At the HSE06 level, CrKCs2F6 (#225) shows a net spin moment of 0.30 μB/atom.
At the LDA (VWN) level, Al3CoRh2 (#123) shows a net spin moment of 0.00 μB/atom.
According to rMS-RPBEl, Cr2FeGaN (P4/mmm) has a net spin moment of 0.75 μB/atom.
At the PBEsol level, L12 TiCo3 (Pm-3m) (-1.5% biaxial strain in the (110) plane) shows a net spin moment of 0.13 μB/atom.
At the PBEsol level, BiGd4SbC4 (#123) shows a net spin moment of 2.77 μB/atom.
At the r2SCAN level, MnCo2B4 (Immm) (spins up-up-down-down) shows a net spin moment of 0.00 μB/atom.
At the HLE17 level, Ni5CoO8 (#216) shows a net spin moment of 0.77 μB/atom.
According to LDA, PdMnS2 (#166) has a net spin moment of 0.47 μB/atom.
According to vdW-DF-cx, CrSnInCl6 (#143) ([1-100], [11-20] shear strain component = +3%) has a net spin moment of 0.33 μB/atom.
At the r2SCAN level, Co2Nb (#194) (under uniaxial strain of -1% in the [0001] direction) shows a net spin moment of 0.88 μB/atom.
According to PBEsol, Ga2Ni4FeMn (#123) (under uniaxial strain of +3% in the [001] direction) has a net spin moment of 0.90 μB/atom.
At the r²SCAN+rVV10 level, VZr2HfTe8 (#12) shows a net spin moment of 0.13 μB/atom.
At the PBEsol level, ULi2S3 (#12) shows a net spin moment of 0.33 μB/atom.
According to HSE06, SrMnZnAs (P4/nmm) has a net spin moment of 1.16 μB/atom.
At the PBEsol+U level, VMnInF6 (#149) shows a net spin moment of 0.78 μB/atom.
According to rVV10, RuF2Br2 (#65) (remark: not the ground state) has a net spin moment of 0.40 μB/atom.
According to PBEsol+U+SOC, CrMgRbBr6 (#149) has a net spin moment of 0.33 μB/atom.
At the LDA level, Mn2GeI6 (#12) shows a net spin moment of 1.11 μB/atom.
According to PBEsol, L12 Pd3V (all spins aligned parallel) has a net spin moment of 0.30 μB/atom.
At the r2SCAN level, ScV2O6 (C2/m) shows a net spin moment of 0.11 μB/atom.
At the HSE06 level, Pd2PtFe2Mn (#99) (in the MnFe2PtNi2 lattice) shows a net spin moment of 0.00 μB/atom.
According to PBEsol, ScTiAg4 (P4/mmm) (on the lattice of ScTiCu4) has a net spin moment of 0.07 μB/atom.
At the CAM-B3LYP level, MnPbLi2Cl6 (#2) (120° spiral magnetic order) shows a net spin moment of 0.00 μB/atom.
According to LDA, VTe2 (#187) (in the MoTe2 lattice) has a net spin moment of 0.26 μB/atom.